First-principles data

compound & space group & case & functional & result \\
\hline
intermetallic ZrRuMnAl & F-43m, #216 & - & PBEsol & B0 175 GPa \\
intermetallic ZrRh6Al & P4/mmm, #123 & under biaxial strain of -2% in the (001) plane & r2SCAN & density of states N(E) averaged over approximately EF ± 0.2 eV 0.762 states/eV per atom; mean in-plane stress σ∥ (positive = tensile) -6.129 GPa \\